Calculated properties

[GGA-PBE] MnFe2Pt2Ni7 (Pmm2): net magnetization = 1.2 μB per atom
[GGA-PBEsol] AgAl4Co2Ni (Pmmm, orthorhombic), -1.5% uniaxial strain along [100], other dimensions held: mean nearest-neighbour (NN) spacing = 2.466 Å, min. Al–1NN distance = 2.408 Å, longest Al bond length in the first coordination shell = 3.045 Å